Computed values

With transition-state theory on r2SCAN+rVV10, we obtain for the reaction O-H* + Hf(OiPr)4 → O-Hf(OiPr)3* + iPrOH (Hf(OiPr)4 = tetraisopropoxohafnium) at a full inhibitor layer of (dimethylamino)trimethylsilane (bound by SiMe3(NMe2) + H* → SiC3H9* + C2H7N; 2.5 per nm²) on amorphous HfO2 with 6.7 OH per nm² (1.19 nm² cell, gas at 10 Pa) (remark: not checked against measurements; a surface atom is drawn up, over an unknown barrier; crowded by its periodic images; from a constrained structure, not a true saddle; one patch of a glass that a learned potential made; the top may be a constrained point on the way into the layer; with estimated vibrations) an activation energy for reaction out of the adsorbed state from the Arrhenius equation at 250 °C of 1.25 eV, a log10 of the prefactor of the reaction from the adsorbed state in s⁻¹ at 250 °C of 11.6 and a log10 of the forward rate constant from the adsorbed state (s⁻¹) at 250 °C of -0.4.

With r2SCAN+rVV10, we obtain for the reaction Ru(tmm)(CO)3 → Ru(tmm)(CO)2* + CO* (Ru(tmm)(CO)3 = tricarbonyl(trimethylenemethane)ruthenium) at a full inhibitor layer of FC6H4NH2 (bound by FC6H4NH2 → C6H5NF* + ½ H2; 2.5 per nm²), less one molecule per cell, on clean ruthenium (0001) surface (1.57 nm² supercell) (remark: not checked against measurements; the top may be a constrained point on the way into the layer) a saddle-point energy relative to the isolated reactants of -0.28 eV and a shift of the transition-state energy by the inhibitor, inhibited less uninhibited surface, each at its best site of 3.66 eV.